Simulation summary

WSeTe (space group No. 62), 2D form, 2 layers by HSE06@PBE -> conduction band minimum below the vacuum level 3.41 eV